- oxygen vacancy in 5:1:6 amorphous In-Ga-Zn oxide (In:Ga:Zn cation ratio), 162-atom sample no. 7: HISS (remark: a learned potential made the glass; not checked against measurements; the highest saddle's energy is only estimated; corrected for the glass's own relaxation) long-range migration barrier from the deepest site (charge +2) 1.36 eV
- missing oxygen atom in amorphous Ga-Zn oxide with an Ga-to-Zn atomic ratio of 1:1, 162-atom sample no. 2: DD-PBE0 (remark: a learned potential made the glass; not checked against measurements; corrected for the glass's own relaxation) long-range migration barrier from the deepest site (charge +2) 1.91 eV